DFT results

Crystal, Symmetry, Case, Method, Remark, Result
amorphous phase of In-Ga-Zn-O with 3:1:2 cation stoichiometry, -, "O atom (bonded to 2 In and 2 Zn; 3.02 Å from the defect) at an O vacancy (charge 0; the missing O was bonded to 3 In and 1 Zn; nearest metals Zn at 1.5 Å, In at 2.0 Å, In at 2.4 Å, In at 2.7 Å and In at 3.4 Å)", LAK on r2SCAN geometries, such values missed their lab check; a learned potential made the glass; includes a lasting rearrangement of the glass, quadrupole coupling C_Q of ¹⁷O 4.50 MHz
gas-phase dissociation GeHMe3 → GeMe3 + H, -, -, ωB97M-V//ωB97X-D3(BJ), not checked against measurements, bond dissociation energy at 0 K 3.61 eV
amorphous phase of In-Ga-Zn-O with 10:1:1 cation stoichiometry, -, "O atom (bonded to 4 In; 2.95 Å from the defect) at interstitial H (charge +1; as a hydroxyl; nearest metals In at 2.5 Å, In at 2.6 Å, In at 2.6 Å, In at 2.9 Å and In at 3.1 Å)", HSE06 on r2SCAN geometries, such values missed their lab check; a learned potential made the glass, quadrupole coupling C_Q of ¹⁷O -2.47 MHz
(0001) surface of ruthenium carrying 4.0 F per nm² on the terrace, -, "etch step *RuF3 + *F → RuF4(g) (the Ru is an adatom, and takes F from the terrace), simulation cell with a 1.01 nm² cross-section parallel to the surface", RPBE//r2SCAN+rVV10, not checked against measurements; the open-shell product is less sure, reaction energy (to the separated products) 2.79 eV
CdTe, F-43m, "Fe on Cd's site at the intrinsic stacking fault on (111), charge +1", DFT (r2SCAN), -, magnetic moment of Fe (on the site nearest the fault plane) 3.71 μB; magnetic moment of Fe (far from the fault) 3.71 μB
"hydroxylated wurtzite ZnO(0001), with 5.6 bridging OH per nm²", -, "band of the antisymmetric Mo-O stretch of O bonded to Mo and Zn (one mode per cell) at the reacting site after the step O-H* + MoO2Cl2 → O-MoO2Cl* + HCl, 1.1 nm² cell", rev-vdW-DF2, not checked against measurements; the slab has an unscreened polarization field; the product may have lower forms, "infrared intensity (per cell, field normal to the surface) 0.6 km/mol"
SiI3OC(CH3)(CHC(CH3)(O))* → SiI2OC(CH3)(CHC(CH3)(O))* + I* on the Si-terminated PtSi(011) surface (b < a < c), -, -, optB88-vdW//rev-vdW-DF2, "not checked against measurements; a lower, chelated state may have been missed", reaction energy (each species adsorbed separately) -1.39 eV
(10-10)-oriented AlN whose outermost Al atoms each carry one NH2 and whose outermost N atoms each carry one H, -, "C atom (in C4H10Al; bonded to 3 H and C; one of 2 alike) of the adsorbed product of the step N-H* + AlEt3 → N-AlEt2* + C2H6, surface coverage 1.08 nm⁻²", HSE06 ΔSCF on r2SCAN+rVV10 geometries, "its lab check passed, but had no case like this; the product may have lower forms", "core-level C 1s binding energy (from the vacuum level of the adsorbate-free surface, calibrated to one measured line) 288.96 eV"
Os2Al3, I4/mmm, "(101) top surface, current along [010], single crystal with fully diffuse surfaces", r2SCAN + a Boltzmann size-effect model, not checked against measurements; its bulk resistivity comes from a calculation that missed its lab check, square-wire resistivity at 295 K (5 nm wide) 22.2 μΩ cm; square-wire resistivity at 295 K (10 nm wide) 16.3 μΩ cm; square-wire resistivity at 295 K (20 nm wide) 13.1 μΩ cm
GaTa4Se8, F-43m, r2SCAN structure, r2SCAN + Boltzmann transport with a constant mean free path, this method missed its lab check, apparent carrier density from the size of the mean Hall coefficient at 295 K 0.557 ×10²² cm⁻³; Hall mobility at 295 K per nm of mean free path 2.33 cm²/(V s)
thermal atomic layer deposition of WSi2 from WCl5 followed by SiH3CH3 on the Si-terminated (112) surface of tetragonal WSi2, -, "doses: 10 Pa for 2 s then 100 Pa for 10 s, with 5 s purges", a mean-field microkinetic model on r2SCAN+rVV10//rev-vdW-DF2 (worse than guessing on published processes), "this model missed its lab check; some by-products' volatility is assumed; saturation is unsure, as dense layers rebuild the surface; no growth of WSi2; that may be false, as this functional puts deposition too far uphill", net Si growth per cycle (300 °C) -0.0055 atoms/nm²; net W growth per cycle (300 °C) 0.00 atoms/nm²
"thermal ALD of Mo on Mo(110) from Mo(acac)3, then (CH3)3CNH2", -, "doses: 10 Pa for 2 s then 100 Pa for 10 s, with 5 s purges, acac: acetylacetonate", a mean-field microkinetic model on r2SCAN+rVV10//rev-vdW-DF2 (worse than guessing on published processes), "this model missed its lab check; the precursor already loosens a ligand as it lands; the model has no sink for the precursor's carbon, so any that stays limits growth; no growth of Mo, with solid C favoured; that may be false, as this functional puts deposition too far uphill", net Mo growth per cycle (200 °C) 0.00 atoms/nm²; net Mo growth per cycle (300 °C) 0.00 atoms/nm²; net Mo growth per cycle (400 °C) 0.00 atoms/nm²
wurtzite GaN doped with 25% Sc on the cation sites, -, "(0001) film under -3% biaxial strain, one quasirandom Ga36Sc12N48 supercell, lowest of the unconstrained polarization-reversal paths found, 48 f.u. reversed", HSE06 on r2SCAN+rVV10 geometries, -, theoretical band gap (at the transition state) 3.67 eV
amorphous InGaZnO4 (6.9 OH/nm²), -, "etch step *Ga + *OH + HF(g) + NH3(g) → *Ga-F + H2O(g) + NH3(g) (HF turning OH into H2O, with NH3 as the proton's relay, with its F going to Ga), simulation cell with a 1.16 nm² cross-section parallel to the surface", RPBE//r2SCAN+rVV10, "not checked against measurements; a higher saddle may lie on the way; one patch of a glass that a learned potential made; the product is barely a minimum; the saddle covers only a later part of the step; the saddle covers only part of the step; the surface is metastable, as it has a lower form", reverse barrier (from the adsorbed products) 0.05 eV
unpassivated Si(100) p(2×2) surface with buckled dimers, -, "reaction SiMe3(NMe2) → SiMe3* + NMe2* (dissociative adsorption), cell cross-section 1.18 nm² parallel to the surface", r2SCAN+rVV10, -, length of the new Si-Si bond in the product 2.36 Å; length of the new N-Si bond in the product 1.73 Å
hexagonal wurtzite AlN(0001) slab between the Si-terminated (001) surfaces of two CoSi2 electrodes shorted together, -, "8 cation monolayers, fluorite-structured CoSi2 epitaxially strained to the film, atomically sharp interfaces, single domain", PBEsol on r2SCAN+rVV10 geometries, the same calculation in r2SCAN+rVV10 missed its lab check; an electrode reconstructed; includes any change in the interface's bonding, change in the electron barrier on polarization switching (pointing away from the electrode minus toward it) -1.07 eV
CoSi, P213, Rh on Si's site, RPBE, not checked against measurements; it's magnetic in only some functionals, "formation energy relative to that of Rh's most stable site (extreme Co-rich limit, where a native defect costs no energy) 0.45 eV; formation energy relative to that of Rh's most stable site (extreme Si-rich limit, where a native defect costs no energy) 3.90 eV; formation energy relative to that of Rh's most stable site (chemical potentials midway between their two extremes) 2.18 eV"
wurtzite AlN doped with 16.7% Yb on the cation sites, -, "cell relaxed to zero stress, single Al40Yb8N48 SQS, lowest-energy polarization inversion path found with no imposed uniformity, 48 f.u.", DFT-LDA, not checked against measurements, switching barrier 74.9 meV per formula unit
reaction Ti(CH3C(CH3)O)* → Ti* + CH3C(CH3)O* on Al-terminated γ-TiAl(110), -, -, r2SCAN+rVV10//rev-vdW-DF2, this method puts whole depositions too far uphill; the energy of spin polarization is rev-vdW-DF2's; the slab's lower magnetic state isn't used, reaction energy (each species adsorbed separately) 0.94 eV
OH-terminated amorphous Al2O3 (7.2 OH nm⁻²), -, "reaction [CH3O3S]* + MoCl5 → Cl* + [CH3O3S]MoCl4 at a full inhibitor layer of methanesulfonic acid (bound by MeSO3H + OH* → CH3SO3* + H2O; 3.6 per nm²), less one molecule per cell,, cell footprint 1.11 nm²", optB88-vdW//r2SCAN+rVV10, not checked against measurements; in the adsorbed product the ligand only bridges to the surface; one patch of a glass that a learned potential made; the slab has a lower form, reaction energy (from the separated reactants to the adsorbed products) -0.60 eV
gas-phase dissociation AsMe2(SMe)⁻ → AsMe(SMe) + CH3⁻, -, -, ωB97M-V//ωB97X-D3(BJ), not checked against measurements; the ion is at best metastable, dissociation energy at 0 K 2.30 eV
N2(ads) → 2 N(ads) on Rh(111) covered with 4.0 NH nm⁻², -, 1.01 nm² of surface per periodic cell, rev-vdW-DF2, not checked against measurements, reaction energy (each species adsorbed separately) -0.18 eV
reaction [Fe(C6H5N3)(H2O)5]³⁺ ⇌ [Fe(C6H5N3)(OH)(H2O)4]²⁺ + H⁺ in aqueous solution, -, "ligand, in any protonation state: benzotriazole", ωB97M-V/SMD//B3LYP-D4 with no outer waters and a literature proton hydration energy, this method missed its lab check; the method's mean absolute error on like measurements is 4.1 log units, pKa at 25 °C -8.4; standard Gibbs energy of reaction at 25 °C -48.1 kJ/mol
amorphous In2O3, -, "In atom (bonded to 5 O; 2.17 Å from the defect) at an O vacancy (charge +2; the missing O was bonded to 4 In; nearest metals In at 2.1 Å, In at 2.2 Å, In at 2.3 Å, In at 2.7 Å and In at 3.5 Å)", LAK on r2SCAN geometries, "such values missed their lab check, which had only other elements; a learned potential made the glass; the structure isn't a minimum in HSE06; includes a lasting rearrangement of the glass", quadrupole coupling C_Q of ¹¹⁵In -151 MHz